Within DFT (r2SCAN), C on O's site next to Si on In's site in bixbyite In2O3 (space group Ia-3) (remark: C_O–Si_In(+3) has rearranged away from the named sites; at or just beyond a band edge in HSE06) is found to have a transition level above valence band (+3/0) of 1.90 eV.

Within hybrid DFT (HSE06), Ni on Mg's site in MgBe2S3 (space group Cc) is found to have a transition level above valence band (+1/0) of 0.04 eV, a transition level below conduction band (+1/0) of 4.07 eV, a transition level above valence band (0/-1) of 2.68 eV and a transition level below conduction band (0/-1) of 1.43 eV.

Within r2SCAN with HSE06 band edges, Al vacancy in AgZn2AlSe4 (space group I-42m) (remark: further charges may be stable) is found to have a transition level above valence band (+1/0) of 0.55 eV, a transition level below conduction band (+1/0) of 1.67 eV, a transition level above valence band (0/-1) of 0.77 eV, a transition level below conduction band (0/-1) of 1.44 eV, a transition level above valence band (-2/-3) of 1.84 eV and a transition level below conduction band (-2/-3) of 0.37 eV.

Neodymium on the magnesium site (NdMg) in Mg2 Se1 Te1 (space group I-42d, #122) was studied in r2SCAN+rVV10 with HSE06 band edges (remark: further charges may be stable; 4f levels left out), where its transition level above valence band (+1/0) equals 2.48 eV and its transition level below conduction band (+1/0) equals 0.79 eV.

Nitrogen on the oxygen site (NO) in Cl1 Nb1 O8 Pb2 Se2 (space group P2_1, #4) (Wyckoff position 2a (0.44, 0.22, 0.37)) was studied in DD-RSH-CAM (remark: further charges may be stable), where its transition level above valence band (+3/+2) equals 1.74 eV, its transition level below conduction band (+3/+2) equals 2.91 eV, its transition level above valence band (+2/-1) equals 1.99 eV and its transition level below conduction band (+2/-1) equals 2.67 eV.

Within r2SCAN+rVV10 with HSE06 band edges, oxygen on the sulfur site (OS) in Cs1 Dy1 S4 (space group P4/nbm, #125) (remark: further charges may be stable; 4f levels left out) is found to have a transition level above valence band (0/-2) of 0.91 eV and a transition level below conduction band (0/-2) of 1.09 eV.

Nitrogen on the oxygen site (NO) in baddeleyite TiO2 (Wyck. 4e, frac. coords [0.05, 0.74, 0.54]) was studied in r2SCAN with HSE06 band edges (remark: further charges may be stable), where its transition level above valence band (+3/+1) equals 1.29 eV, its transition level below conduction band (+3/+1) equals 2.55 eV, its transition level above valence band (+1/-1) equals 1.37 eV and its transition level below conduction band (+1/-1) equals 2.46 eV.

Within r2SCAN with HSE06 band edges, the hydrogen interstitial (H_{i}) in olivine-type Mg2SiSe4 is found to have a transition level above valence band (+1/-1) of 1.62 eV and a transition level below conduction band (+1/-1) of 1.44 eV.

Within r2SCAN+rVV10 with HSE06 band edges, a vacancy on the selenium sublattice (VSe) in P6 Rb4 Se18 Th2 (space group P-1, #2) (2i site at (0.27, 0.03, 0.98)) (remark: further charges may be stable; From another starting structure this defect rearranged the whole cell, so a lower form exists, its energies are upper limits, and its levels may be wrong) is found to have a transition level above valence band (+1/0) of 0.23 eV and a transition level below conduction band (+1/0) of 2.10 eV.

Within hybrid DFT (HSE06), N on S's site in As2SeS2 (space group P21/c) (site 4e at 0.37 0.63 0.38) is found to have a transition level above valence band (0/-1) of 0.60 eV and a transition level below conduction band (0/-1) of 1.19 eV.

A vacancy on the oxygen sublattice (VO) in C-type Lu2O3 was studied in hybrid DFT (HSE06), where its transition level above valence band (+2/+1) equals 2.80 eV, its transition level below conduction band (+2/+1) equals 2.56 eV, its transition level above valence band (+1/0) equals 3.85 eV and its transition level below conduction band (+1/0) equals 1.51 eV.

Within hybrid DFT (HSE06), the hydrogen interstitial paired with tellurium on the arsenic site (H_{i}–Te_{As}) in ZB GaAs is found to have a transition level above valence band (+2/0) of 0.32 eV and a transition level below conduction band (+2/0) of 1.03 eV.